Calculations on In12C2P3N (P1) with DFT-HSE06 yield a density of states within about 0.4 eV of the Fermi level of 0.219 states/eV per atom. With DFT-HSE06, we obtain for the (001) surface of Zr3Zn2O (P4132) (7.2 Å film) a work function of 3.44 eV.